Calculated properties

PET-OMat-S+D3(BJ) (machine-learned potential) predicts that CsRbPb2I6 (space group P4/mmm) has an E_f of -1.23 eV atom⁻¹.
r2SCAN gives Ta4WN5 (space group P-6m2) (-2% uniaxial strain along [0001]) a mean lateral strain ε_lat of 0.459 %.
PBE+U predicts that SrLuMn4O7 (space group Cc) has a largest on-site spin moment of 4.540 μB.
PET-OMAD-S (machine-learned potential) gives PbSiGe2 (space group R3m) (-3% biaxial strain in the (11-20) plane) a volume of 25.2 Å^3/atom.